{"formula": "ordered MgAs₀.₇₅P₁.₂₅", "sg": "P1", "xc": "DFT-HSE06", "remark": "doubtful", "hole effective mass (harmonic mean over directions) [mₑ]": 0.844}
{"formula": "IrCs₃H₆", "sg": "Fm3̄m", "xc": "r2SCAN+D3(BJ)+SOC", "remark": "doubtful", "hole effective mass (harmonic mean over directions) [mₑ]": 8.663}
{"formula": "gold(III) phosphate", "sg": "C2/c", "xc": "r2SCAN+D3(BJ)", "remark": "doubtful", "hole effective mass (harmonic mean over directions) [mₑ]": 2.408}
{"formula": "γ-palladous chloride", "sg": "P2₁/c", "case": "2D slab, 1 monolayer", "xc": "rev-vdW-DF2", "hole effective mass (harmonic mean over directions) [mₑ]": 1.446}
{"formula": "TiCuCsSe₃", "sg": "P2₁/m", "xc": "DFT-r2SCAN", "remark": "doubtful: the gap is so narrow that the bands may be inverted", "hole effective mass (harmonic mean over directions) [mₑ]": 0.664}
{"formula": "AgYSr₂Se₄", "sg": "P2/m", "xc": "DFT-r2SCAN", "hole effective mass (harmonic mean over directions) [mₑ]": 0.532, "arithmetic mean of the Voigt and Reuss shear moduli [GPa]": 25.75, "VRH Young's modulus [GPa]": 66.61, "Poisson's ratio (Hill)": 0.293, "vL (polycrystal) [km s⁻¹]": 4.106, "polycrystalline transverse sound velocity [km s⁻¹]": 2.221}
{"formula": "zirconium orthogermanate", "sg": "P4/nbm", "xc": "DFT-PBEsol", "remark": "doubtful", "hole effective mass (harmonic mean over directions) [mₑ]": 2.789}
{"formula": "Sn2GeSiO8", "sg": "P2/m", "xc": "DFT-r2SCAN", "hole effective mass (harmonic mean over directions) [mₑ]": 1.415}
{"formula": "SnZrHf₂O₈", "sg": "P4̄2m", "xc": "DFT-HSE06", "remark": "doubtful", "hole effective mass (harmonic mean over directions) [mₑ]": 1.832}
{"formula": "Cs4Mg2Cd2SbAs3", "sg": "Fmm2", "xc": "DFT-PBEsol", "hole effective mass (harmonic mean over directions) [mₑ]": 0.443, "arithmetic mean of the Voigt and Reuss shear moduli [GPa]": 14.09, "VRH Young's modulus [GPa]": 34.27, "maximum phonon frequency at Γ (simulation cell) [cm⁻¹]": 244.6, "mixing energy relative to Cs₂MgCdAs₂ and Cs₂MgCdSb₂ in the P4̄m2 structure [meV per atom]": 8.417, "Poisson's ratio (Hill)": 0.216}
{"formula": "In₂Po₅", "sg": "C2/m", "xc": "TASK", "hole effective mass (harmonic mean over directions) [mₑ]": 0.494}
{"formula": "InTl₃Sc₄Se₈", "sg": "R3̄m", "xc": "DFT-r2SCAN", "hole effective mass (harmonic mean over directions) [mₑ]": 0.239, "mixing energy relative to ScInSe₂ and ScTlSe₂ in the R3̄m structure [meV per atom]": 0.455}
{"formula": "ordered Mg₀.₂₅Cd₀.₂₅Zn₀.₅Se", "sg": "Cm", "xc": "r2SCAN+D3(BJ)-ATM", "hole effective mass (harmonic mean over directions) [mₑ]": 0.351}
{"formula": "Bi₂Cu₂O₂SSe", "sg": "P4mm", "xc": "SOGGA", "hole effective mass (harmonic mean over directions) [mₑ]": 0.562}
{"formula": "tetragonal strontium titanium trioxide", "xc": "DFT-HSE06", "remark": "doubtful", "hole effective mass (harmonic mean over directions) [mₑ]": 1.158}
{"formula": "HfZrSe4I4", "sg": "P1", "xc": "vdW-DF", "hole effective mass (harmonic mean over directions) [mₑ]": 1.204}
{"formula": "Cs2GeCl4Br2", "sg": "I4/mmm", "xc": "DFT-PBEsol", "remark": "doubtful", "hole effective mass (harmonic mean over directions) [mₑ]": 1.335}
{"formula": "SnMgSi₂O₆", "sg": "R3", "xc": "r2SCAN+rVV10", "hole effective mass (harmonic mean over directions) [mₑ]": 1.294}
{"formula": "Cd3AlGa2As3Se3", "sg": "Cm", "xc": "DFT-HSE06", "hole effective mass (harmonic mean over directions) [mₑ]": 0.183, "mixing energy relative to CdAlAsSe and CdGaAsSe in the R3m structure [meV per atom]": 0.938}
{"formula": "GaScSi₂O₇", "sg": "C2", "xc": "TASK", "hole effective mass (harmonic mean over directions) [mₑ]": 2.420}
{"formula": "ordered Ba₀.₅Ca₀.₅Te₂", "sg": "P4/nbm", "xc": "DFT-r2SCAN", "hole effective mass (harmonic mean over directions) [mₑ]": 0.365}
{"formula": "SnTeS₄", "sg": "C2/m", "xc": "rVV10", "remark": "doubtful", "hole effective mass (harmonic mean over directions) [mₑ]": 0.669}
{"formula": "Cd2Zn3S2Se3", "sg": "Imm2", "xc": "DFT (LDA)", "hole effective mass (harmonic mean over directions) [mₑ]": 0.209}
{"formula": "RbCsAs₃", "sg": "Fmmm", "xc": "HSE12", "hole effective mass (harmonic mean over directions) [mₑ]": 0.552}